| Formula | Symmetry | System | experiment | Theory | Remark | Magnetic moment per atom [μ_B/atom] |
|---|---|---|---|---|---|---|
| NdSBr | P4/nmm | - | - | HSE | - | 1.00 |
| MnCu$_{2}$Zn | P4/mmm | -1.5% biaxial strain parallel to (001), zero out-of-plane strain | - | BEEF-vdW | - | 0.00 |
| Ba2MnZn2As2O2 | I4/mmm | spins alternating (001) planes | - | N12 | - | 0.00 |
| TiCo$_{7}$ | Fm-3m | -0.75% equibiaxial strain in (001) | - | vdW-DF2 | - | 0.92 |
| WV2O6 | C2 | - | - | HSE | not the ground state | 0.44 |
| Cs$_{2}$KVCl$_{6}$ | Fm-3m | - | - | r²SCAN | - | 0.20 |
| MnFeHfGa2 | I-4m2 | on the lattice of MnFeHfSi2 | - | LDA | - | 0.61 |
| TiTaFeCo | F-43m | -3% biaxial strain parallel to (001), zero out-of-plane strain | - | r2SCAN+SOC | - | 0.45 |
| ScTi$_{4}$Ga$_{5}$ | P4/mmm | - | - | r²SCAN | - | 0.04 |
| V2MoSe4Te2 | P3m1 | - | - | r2SCAN+rVV10 | - | 0.23 |
| CuMoO4 | Cmcm | +1.6% uniaxial strain along [100] | - | optB88-vdW | - | 0.17 |
| NiWO4 | P2/c | spins up-down-up-down | - | HSE | - | 0.00 |
| TiMn$_{2}$B$_{4}$ | Immm | - | - | r²SCAN | - | 0.66 |
| Magnéli phase V$_{9}$O$_{17}$ | - | +0.75% equibiaxial strain in (001) | - | GGA-PBEsol | - | 0.42 |
| TiVS$_{2}$Se$_{2}$ | P-6m2 | - | - | rVV10 | - | 0.14 |
| Tl3VF7 | Cm | - | - | r²SCAN | - | 0.09 |
| CuV$_{3}$O$_{8}$ | C2/m | +0.5% equibiaxial strain in (010) | - | r2SCAN+D3(BJ) | doubtful: the result may have an error that comes from the set-up or the analysis | 0.16 |
| VPt$_{2}$Al$_{4}$ | R-3m | uniaxial [1-100] strain of +3% | - | r²SCAN | not the ground state | 0.00 |
| MnAu$_{2}$ | C2/m | - | MnAu2 (tetragonal, I4/mmm): saturation moment per atom 1.13 μB (in a saturating field, field-induced ferromagnetic state, fields up to 300 kOe, pulsed-field magnetization) | r²SCAN | - | 0.00 |
| Ca$_{2}$CoNi$_{3}$ | C2/m | +3.6% strain along the [010] axis, no transverse cell relaxation | - | r²SCAN | - | 0.04 |
| SrMnP | P4/nmm | at 3 GPa | - | LDA | - | 0.45 |
| Hf4MnFe3 | P4/mmm | at 2 GPa | - | revTPSS | - | 0.04 |
| VFeCoNi | Pmmm | on the lattice of VRuCoNi | - | GGA-PBEsol | doubtful | 0.46 |
| Pt$_{3}$RhCo$_{6}$ | P3m1 | - | - | mTASK | - | 1.36 |
| MnPt$_{9}$Au$_{2}$ | P4/mmm | -0.75% equibiaxial strain in (100) | - | GGA-PBEsol | - | 0.37 |
| CsFeI$_{3}$ | P6$_{3}$/mmc | ferromagnetic (0001) planes stacked antiferromagnetically | - | HISS | - | 0.00 |
| FeRhAg | P4/nmm | - | - | SCAN+rVV10 | not the ground state | 1.09 |
| ZnMnSi | P4/nmm | - | - | OFR2 | not the ground state | 0.63 |
| ScNbMnFe | P4$_{2}$/mmc | +1.5% equibiaxial strain in (001) | - | MS-PBEl | doubtful: the cell isn't fully relaxed | 0.00 |
| Cu$_{3}$GeO$_{4}$ | I-42m | - | - | LDA | - | 0.12 |
| TlNiGaF$_{6}$ | P312 | - | - | optB88-vdW | - | 0.22 |
| Co$_{3}$N | P6$_{3}$22 | - | - | GGA-PBEsol | - | 0.62 |